Computed values

r²SCAN+U gives pyrochlore PTO a formation energy of -2.35 eV per atom. In experiments on PbTiO3 (macedonite, P4mm), the formation enthalpy is -1198.7 kJ/mol (298.15 K).
r²SCAN gives NiCoMn₂ (No. 225) a formation energy of -0.25 eV per atom.
r²SCAN predicts that Rh₅BaGe₂Sb (No. 63) has a formation energy of -0.60 eV per atom.
r²SCAN+rVV10 predicts that RbTlAu2I4 (I422) has a formation energy of -0.60 eV per atom.
r²SCAN predicts that Heusler AlPd₂Sc (No. 225) has a formation energy of -0.97 eV per atom.
r²SCAN gives HfHgTl₂Te₄ (No. 121) a formation energy of -0.52 eV per atom.
PBE gives IrCoLaSi₂ (No. 119) a formation energy of -0.88 eV per atom.
r²SCAN+rVV10 gives FeCoCsO₄ (No. 82) a formation energy of -1.53 eV per atom.
PBE gives cementite-type Cr₃C a formation energy of -0.08 eV per atom.
r²SCAN gives PdLaSb₂ (No. 129) a formation energy of -0.98 eV per atom.
HSE06 gives LiPO3 (I-42d) a formation energy of -2.35 eV per atom. In the lab, LiPO3 (monoclinic, P2/c) shows a formation enthalpy of -1254.8 kJ/mol (298 K).
r²SCAN+rVV10 predicts that TaSnS₃ (No. 62) has a formation energy of -0.88 eV per atom.
r²SCAN+U predicts that Fe₂OF₄ (No. 12) has a formation energy of -2.38 eV per atom.
r²SCAN+rVV10 gives Ba₂KBr₅ (No. 140) a formation energy of -2.36 eV per atom.
r²SCANh gives CuPt-ordered GaInP₂ (No. 160) a formation energy of -0.43 eV per atom.
optB86b-vdW predicts that La₂GeI₂ (No. 166) has a formation energy of -1.30 eV per atom.